Simulation summary

bare Cu(111), surface Cu atom (bonded to 9 Cu, and to Hf of the adsorbate; 0.1 Å below the adsorbate-free surface's top heavy atom) beside the adsorbed product of the step HfCl4 → HfCl3* + Cl*, coverage 1.14 per nm²; r2SCAN+rVV10 (remark: the product may have lower forms); shortest bond length Cu-Cu 2.43 Å; longest bond length Cu-Cu 2.50 Å; bond length Cu-Hf (to the adsorbate) 2.48 Å